Calculated properties

| Crystal | Symmetry | System | Theory | Strain energy [meV/atom] | Tangential stress [GPa] |
|---|---|---|---|---|---|
| Mo3Co4Sn2 | P-3m1 | +1.12% shear strain between [1-100] and [0001] | PET-OMat-S (machine-learned potential) | 0.125 | 0.248 |